1. M-phase (P21/c) Hf$_{0.5}$Zr$_{0.5}$O$_2$ (001) film with 6 layers of metal ions and vacuum on both sides, Hf/Zr in alternate layers, double-sided adsorption, 2 HCl per side, cell area 27 Å²: HSE06 on r²SCAN+rVV10 geometries (remark: not checked against measurements; sensitive to the arrangement of H; the k-mesh can miss a band edge) electron affinity E$_{ea}$ of the termination with the higher vacuum energy, using the bulk conduction band edge 4.38 eV, electron affinity from the bulk CBM at the surface with the lower vacuum level 4.21 eV
2. substrate-free HfO$_2$ film with a thickness of 6 cation layers, cut parallel to the (011) plane of the polar Pca21 crystal, polar c axis, OH⁻ groups added to the positive face and H⁺ ions to the negative face, 1 of each per 37 Å² surface cell: HSE06 on r²SCAN+rVV10 geometries (remark: not checked against measurements; sensitive to the arrangement of H; the k-mesh can miss a band edge) EA (bulk band edge, positive polar face) 2.10 eV, depth of the bulk conduction band minimum below the vacuum level of the negative polar face 0.76 eV
3. a free-standing (100) film of 6 cation layers cut from antipolar orthorhombic (Pbca) ZrO2, indexed on a 10.1 × 5.3 × 5.1 Å cell, with 1 × (O replaced by 2 F) on each face per 27 Å² cell: HSE06 on r²SCAN+rVV10 geometries (remark: not checked against measurements; the k-mesh can miss a band edge) electron affinity from the bulk CBM, averaged over both surfaces 4.37 eV